Task: estimate the r2SCAN result for CsOsO4 (space group I41/a).
Answer: mean atomic volume 22 Å3/atom

Task: estimate the PBE result for Ti2Ir6B (space group Fm-3m).
Answer: ρ 16.68 g cm⁻³, E_coh 7.46 eV per atom and total DOS at the Fermi energy 0.36 per eV per atom